Formula; System; Functional; Remark; Initial-state Si 2p binding-energy shift from the perfect crystal (one atom 3.7 Å from the defect's centre) [eV]; Initial-state Si 2p binding-energy shift from the perfect crystal (one atom 4.0 Å from the defect's centre) [eV]; Initial-state Si 2p binding-energy shift from the perfect crystal (one atom 4.3 Å from the defect's centre) [eV]; Initial-state Si 2p binding-energy shift from the perfect crystal (one atom 5.1 Å from the defect's centre) [eV]
4H-SiC; (P_C–N_i) defect complex, 4H phase, q = 0, C lattice site with 4 C–Si distances of 1.88–1.90 Å; r2SCAN; "such values missed their lab check; the frozen core may make Si's shifts 10 to 20% too large"; -0.27; -0.25; 0.02; -0.24